amorphous SiO$_{2}$ (4.1 OH/nm²), etch step (*O)2SiF2 + HF(g) + NH3(g) → (*O)SiF3 + *OH + NH3(g) (HF breaking the Si-O back bond, with NH3 as the proton's relay; once the site has reacted with 1 HF), at a site where one Si atom starts bonded to F at 1.57, F at 1.57, O at 1.61, O at 1.61 Å, 1.45 nm² cell by ωB97M-V//r²SCAN+rVV10 (remark: r2SCAN+rVV10 missed its lab check on barriers; one patch of a glass that a learned potential made; one site of one small amorphous model; the surface is metastable, as it has a lower form) → activation barrier (from the adsorbed state) 0.56 eV, transition-state energy (relative to the separated reactants) -0.88 eV, reverse barrier (from an intermediate) 0.32 eV
H-terminated Si(100)-(2×1) with one H per dimer atom, reaction Si-H* + VCl4 → Si-VCl3* + HCl (ligand exchange on a hydrogen-ended surface), 1.18 nm² cell by HSE06-D3(BJ)//r²SCAN+rVV10 with a ωB97M-V cluster correction (remark: not checked against measurements) → activation barrier (from the adsorbed state) 1.38 eV, transition-state energy (relative to the separated reactants) 0.93 eV, reverse barrier (from the adsorbed products) 0.80 eV, overall barrier (largest rise from any state to a later one, desorption included) 1.38 eV
otherwise clean Ge(001)-2×1, reaction NH* → N* + H* (decomposition of an adsorbed fragment; the group's H moves to a surface Ge atom that is two bonds from its site) bridging the two atoms of one dimer (Ge and Ge), 2.56 nm² cell by HSE06-D3(BJ)//r²SCAN+rVV10 (remark: r2SCAN+rVV10 missed its lab check on barriers; a state with two lone dangling bonds may have a lower, spin-polarized form; other bonds change too; the forward barrier counts from a state in which a bond has already changed; the surface rearranged as it relaxed) → activation barrier (from the start of the path) 2.38 eV, reverse barrier 1.06 eV
anatase TiO$_{2}$(001) fluorinated with 4.7 terminal F nm⁻², etch step HF(g) → F (on 1 Ti) + H (on 1 O), with the surface's Ti-F formed (HF splitting its H-F bond, starting over Ti and O), 1.28 nm² cell by r²SCAN+rVV10 (remark: not checked against measurements) → activation barrier (from the adsorbed state) 0.02 eV, transition-state energy (relative to the separated reactants) -0.33 eV, reverse barrier 0.58 eV, overall barrier (largest rise from any state to a later one) 0.02 eV
β-Si$_{3}$N$_{4}$(0001) terminated with 6.0 NH$_{2}$ and 6.0 NH groups per nm², reaction N-H* + N-AlMe(OiPr)* → (N)2Al(OiPr)* + CH4 (later ligand exchange; following N-H* + AlMe2(OiPr) → N-AlMe(OiPr)* + CH4; the grafted Al is bonded to one N and two NH2 of the surface), 1.50 nm² cell by RPBE//r²SCAN+rVV10 (remark: r2SCAN+rVV10 missed its lab check on barriers; a higher saddle may lie on the way; other bonds change too) → activation barrier 0.79 eV, reverse barrier (from the adsorbed products) 1.60 eV